According to r2SCAN+rVV10, orthorhombic CoPbH3 (Cmcm, no. 63) has a minimum optical phonon frequency ω_min at the Γ point (imaginary modes negative) of -45.61 cm-1.